Calculated properties

crystal & space group & system & method & total spin moment per cell [μ_B] & highest spin magnetic moment among all atomic sites [μ_B] \\
\hline
SnSr$_{2}$O$_{4}$ & No. 64 & copper-for-tin substitution, substituted fraction x = 1/4 & PBEsol & 1 & 0.416 \\
MgC$_{2}$ & No. 136 & tantalum-for-magnesium substitution, substituted fraction x = 1/16 & LDA & 0.996 & 0.466 \\